Calculated properties

## PtSe8Ta2Zr (C2)
r²SCAN results
remark: doubtful: it includes the strain energy of another functional's geometry
energy of mixing from TaPtSe4 and TaZrSe4 in the C2/c structure: 40.92 meV/atom